Computed values

We ran optB88-vdW//rev-vdW-DF2 on the reaction Ni(EtCp)* → Ni* + (EtCp)* on Ni/Si-terminated NiSi(111) (remark: the same calculation in rev-vdW-DF2 missed its lab check; the saddle has no imaginary mode on a rigid slab; DFT didn't follow the whole path) and found that its forward barrier E_a,fwd, referenced to the adsorbed reactant is 1.01 eV. When a polar o-phase (Pca21) HfO2 (111) film with 5 layers of metal ions and vacuum on both sides (polar along c, each face carrying 1 NH3 per 45 Å² surface cell) is calculated with LDA on r²SCAN+rVV10 geometries (remark: not checked against measurements; sensitive to the arrangement of H), the vacuum level step across the film (positive-polarization side minus negative-polarization side) is -1.78 eV. We ran transition-state theory on r²SCAN+rVV10 on the reaction O-H* + HfCl4 → O-HfCl3* + HCl at a full inhibitor layer of trimethoxy(propyl)silane (bound by Si(nPr)(OMe)3 + H* → SiC5H13O2* + CH4O; 1.6 per nm²) on amorphous Ta2O5 surface with an OH density of 4.7 nm⁻² (lateral cell area 1.27 nm², under 10 Pa of gas) (remark: not checked against measurements; one patch of a glass that a learned potential made; the slab has a lower form; with estimated vibrations) and found that its log10 of the rate coefficient for desorption of the gaseous product in s⁻¹ at 250 °C is 12.2 and its base-10 logarithm of the reactive sticking coefficient, 250 °C is 0.0. We ran DFT-r2SCAN on an O atom (bonded to 1 In, 1 Ga and 1 Zn; 3.68 Å from the defect) at an O vacancy holding two H (charge +2; as one H on metal and a hydroxyl; the missing O was bonded to 1 In, 1 Ga and 2 Zn; nearest metals In at 1.8 Å, Zn at 2.0 Å, Zn at 2.2 Å, Ga at 2.4 Å and Zn at 3.6 Å) in amorphous InGaZnO_x (In/Ga/Zn molar ratio 2/1/1) (remark: not checked against measurements; a learned potential made the glass; without the cell's charged background, about 0.2 eV higher per unit of positive charge; with the core hole its sign may differ) and found that its initial-state O 1s core-level binding energy shift relative to the O average in the defect-free film is -0.24 eV and its initial-state O 1s core-level binding energy shift relative to the same atom in the defect-free structure is 0.06 eV. When the reaction HfCp(NMe2)3 → C11H22HfN3* + H* (by C-H scission; HfCp(NMe2)3 = (cyclopentadienyl)tris(dimethylamido)hafnium) at a full inhibitor layer of ethanethiol (bound by EtSH → C2H5S* + ½ H2; 6.3 per nm²), less one molecule per cell, on bare Ru(0001) (1.57 nm² cell) is calculated with r²SCAN+rVV10 (remark: not checked against measurements; an unconfirmed saddle; the inhibitors move aside, over an unknown barrier), the apparent barrier (transition state vs. separated reactants) is 1.28 eV, the E_TS − E_IS, with the adsorbed state as initial state (IS) is 2.06 eV and the transition-state destabilization by the inhibitor (positive if raised), inhibited minus uninhibited surface at their respective best sites is 4.33 eV. When gaseous Fe(CO)4(PH3) (name: tetracarbonyl(phosphine)iron) is calculated with r²SCAN-D4//ωB97X-D3(BJ) (remark: not checked against measurements; the double hybrid and the other functionals disagree), the IE_v is 8.17 eV, the adiabatic IP is 7.49 eV and the adiabatic electron affinity EA_ad (anion fragments into a weakly bound complex) is 1.21 eV. When the gas-phase dissociative ionization e⁻ + Me2NNH2 → (CH3)2NNH⁺ + H + 2 e⁻ (parent molecule: 1,1-dimethylhydrazine) is calculated with CCSD(T)//ωB97X-D3(BJ), the thermodynamic threshold energy at 0 K is 9.86 eV. When a magnesium atom occupying an indium lattice site in zinc-blende InAs [F-43m, cubic] is calculated with DFT-HSE06 (remark: this method missed its lab check), the q_max (stable charge states) is 0.00 e and the minimum stable charge state is -1 e. When B substituting for Si at the coincidence interface of tetragonal MoSi2(110) with Ti-terminated TiN(111) (on the most open Si position, 1 solute per 0.71 nm², 4:9 surface-cell ratio, 0.1° in-plane rotation, TiN under 0.9% and 0.6% strain) is calculated with DFT-r2SCAN (remark: not checked against measurements; an idealized interface, with no sites tried inside the TiN), the energy of the segregated solute minus that of the solute on a substitutional site in bulk MoSi2 is -0.26 eV. We ran DFT-r2SCAN on an O atom (bonded to 2 Ga and 1 Zn; 2.08 Å from the defect) at interstitial H (charge -1; as a hydroxyl; nearest metals Zn at 2.5 Å, In at 2.7 Å, Ga at 2.9 Å, In at 3.0 Å and In at 3.0 Å) in amorphous InGaZnO4 (cooled at 270 K/ps) (remark: not checked against measurements; a learned potential made the glass; it may ionize in a larger cell; metals trap two of the electrons, and in HSE06 such forms are almost never as stable as charge +1; without the cell's charged background, about 0.2 eV higher per unit of positive charge; with the core hole its sign may differ) and found that its initial-state O 1s core-level binding energy shift relative to the O average in the defect-free film is 0.42 eV and its initial-state O 1s core-level binding energy shift relative to the same atom in the defect-free structure is 0.22 eV. We ran r²SCAN-D4//ωB97X-D3(BJ) on the homogeneous gas-phase ligand metathesis TiF4 + SiH3N(CH3)2 → Ti(N(CH3)2)F3 + SiH3F (remark: not checked against measurements) and found that its activation enthalpy at 298 K relative to the separated reactants on the singlet surface is -4.4 kJ/mol. We ran DD-PBE0 on HSE06 geometries on a gallium-on-nitrogen antisite defect in wurtzite GaN (charge +3, spin 1/2, about Cs symmetry, nucleus: N with 4 Ga at 1.85 to 1.97 Å, 3.49 Å from the atom with the most spin, mean of 2 alike) (remark: this charge is never the stable one) and found that its isotropic part of the nitrogen-14 hyperfine tensor is 6.36 MHz, its nitrogen-14 anisotropic hyperfine parameter (A∥ − a)/2 is 1.55 MHz, its ¹⁴N quadrupole coupling constant e²qQ/h is 0.71 MHz and its spin-up minus spin-down electron count in the atom's Voronoi cell is 0.031 electrons. We ran DFT-HSE06 on a phosphorus atom occupying a silicon lattice site complexed with fluorine in an interstitial position in alpha-quartz SiO2 [P3221, trigonal] (charge +1, spin 1/2, about C1 symmetry, nucleus: P with 4 O at 1.51 to 1.53 Å, part of the defect, 6.15 Å from the atom with the most spin) (remark: HSE06, which gave the structure, may spread the hole too far; the isotropic part lacks core polarization) and found that its isotropic ³¹P hyperfine coupling constant is -0.02 MHz and its dipolar ³¹P hyperfine coupling T (A∥ = A_iso + 2T) is 0.16 MHz. When Al0.67Sc0.33N in the flat-layer P6_3/mmc-type hexagonal structure (planarity imposed), 16.7% of cation sites occupied by Ga (zero stress, one Al24Sc16Ga8N48 special quasirandom structure (SQS)) is calculated with DFT-PBEsol, the cell parameter a is 3.440 Å and the c lattice parameter is 4.332 Å. We ran r²SCAN+rVV10//rev-vdW-DF2 on the elementary step CH2NH2* + * → CH2NH* + H* on RuAl(100) with Al termination (remark: not checked against measurements) and found that its energy of reaction with all species adsorbed separately is 0.58 eV. When pseudomorphic Ag on Ir(110) is calculated with rev-vdW-DF2 (remark: the same calculation in r2SCAN+rVV10 missed its lab check on wetting), the formation energy per atom of monolayer 1 relative to the unstrained bulk metal (negative = wetting) is -0.60 eV, the layer-resolved formation energy per atom, ML 2, relative to unstrained bulk metal is -0.03 eV, the layer-resolved formation energy per atom, ML 3, relative to unstrained bulk metal is 0.01 eV, the γ(1 ML/substrate) − γ(bare substrate), with μ_metal = E_bulk is -0.91 J/m^2, the first-layer binding energy per atom with respect to isolated gas-phase atoms (positive if bound) is 3.36 eV and the energy per film atom to move the first monolayer from on top of the substrate to just below its top layer is 1.89 eV.